formula, system, theory, remark, "formation plus migration energy for long-range diffusion, from the lowest-energy site, charge state +1 [eV]"
interstitial H in amorphous In2O3 (in cells of 150 atoms), "sample #4 (150 atoms), Fermi level at the CBM, relative to ½H2", HISS, "a learned potential made the glass; the activation energy is too high, to judge by measurements on In-Ga-Zn oxides", -0.08
interstitial H in amorphous In-W-Zn oxide (In:W:Zn = 3:1:2), "155-atom sample no. 6, Fermi level at the conduction band minimum, against ½H2", r²SCAN, "a learned potential made the glass; the activation energy is too high, to judge by measurements on In-Ga-Zn oxides", 0.43